DFT results

When an O atom (bonded to 1 In, 1 Ga and 1 Zn at 1.85 to 2.06 Å) in low-density amorphous structure of InGaZnO4 at 5.53 grams per cubic centimetre (sample 4, generated by quenching, no defect introduced) is calculated with r2SCAN with semicore states (remark: such values missed their lab check; a learned potential made the glass), the ¹⁷O QCC (C_Q) is 4.86 MHz.